Calculated properties

PBEsol predicts that VFe$_2$ (I4/mmm, tetragonal) (remark: doubtful) has a magnetic moment of 1.1 μ_B/atom.